Computed values

[PBEsol] PbSnSe₂ (#129): cell volume per atom = 27 Å³/atom
[PBEsol] Hg₃STe₂ (#36): cell volume per atom = 31 Å³/atom
[OFR2] WMoSi₂C₄ (#156), under uniaxial strain of -1% in the [0001] direction: cell volume per atom = 11 Å³/atom
[SevenNet-0 (machine-learned potential)] MnPt₅ (#65): cell volume per atom = 15 Å³/atom
[PBEsol] WInO₄ (#65), +2% equibiaxial strain in (001): cell volume per atom = 12 Å³/atom
[rVV10] LiCuHfBr₆ (#146): cell volume per atom = 27 Å³/atom
[LDA] Zn₃Ir (#139): cell volume per atom = 13 Å³/atom
[PET-OMat-S (machine-learned potential)] ThTlInF₆ (#174): cell volume per atom = 18 Å³/atom
[PET-OMat-S (machine-learned potential)] GaAlB₂Sb₄ (#25): cell volume per atom = 24 Å³/atom
[PBEsol] SrGa3Si (I4mm) (remark: doubtful: two programs disagree under PBEsol): cell volume per atom = 20 Å³/atom
[HSE06] Al₃Ga₂PAs₄ (#44), P = 1 GPa: cell volume per atom = 22 Å³/atom
[LDA] PbGe₃ (#122): cell volume per atom = 25 Å³/atom
[PET-OMAD-S (machine-learned potential)] Rb₂KInBr₄ (#10): cell volume per atom = 37 Å³/atom
[r2SCAN+D3(BJ)] HfH2SeS (C2/m): cell volume per atom = 20 Å³/atom
[B3PW91] KSbO2 (C2/c): cell volume per atom = 20 Å³/atom
[LDA] ordered Mg₀.₅Zn₀.₅O (#129), P = 2 GPa: cell volume per atom = 9 Å³/atom